* InGaZnO₄ quenched into the amorphous state at 270 K ps⁻¹, O atom (bonded to 2 Ga and 1 Zn; 2.50 Å from the defect) at an O vacancy (charge 0; the missing O was bonded to 2 In, 1 Ga and 1 Zn; nearest metals Zn at 1.8 Å, In at 1.9 Å, In at 2.7 Å, Ga at 3.3 Å and Ga at 3.5 Å): r2SCAN meta-GGA (remark: such values missed their lab check; a learned potential made the glass; includes a lasting rearrangement of the glass) oxygen-17 quadrupolar coupling C_Q 4.95 MHz, EFG asymmetry parameter η 0.34